formula	space group	system	functional	result
IrRh4Al5	P4/mmm, #123	(1 0 1) slab, 11.7 Å thick film	HSE03	density of states within about 0.2 eV of the Fermi level 0.343 states/eV per atom
ScZrIn	P6_3/mmc, #194	Pb_In, sublattice concentration 1/12	r2SCAN	lattice constant a 5.043 Å; lattice constant c 6.153 Å; change in volume per atom 0.144 %
LaAgCuGe2	I-4m2, #119	neutral Ag_Cu, calculated in a cell of 25 atoms	r2SCAN	mean outward shift of the defect site's first shell of neighbours 0.112 Å; largest shift of a host atom 0.113 Å
MgTaRh2	P4/mmm	-	MACE-MPA-0 (machine-learned potential)	shear modulus (Hill average) 54.82 GPa; Young's modulus (Hill average) 144.4 GPa; elastic constant C11 218.0 GPa; elastic constant C12 65.86 GPa; elastic constant C13 112.4 GPa; elastic constant C33 166.0 GPa
NaAlPb2O6	R3	neutral Al-on-Pb antisite (site 2 of 2), 40-atom cell, from the pure elements	r2SCAN	defect formation energy -2.77 eV
Ti5Zn2Ga5	C2/m	neutral Zn vacancy, 36-atom cell, from the pure elements	PBEsol	defect formation energy 1.33 eV
Ta3W	P4/mmm, #123	neutral N_i, calculated in a cell of 32 atoms	HSE06	density of states within about 0.4 eV of the Fermi level 0.799 states/eV per atom
TlAt	Fm-3m, #225	-	PBEsol	calculated smallest direct gap 1.267 eV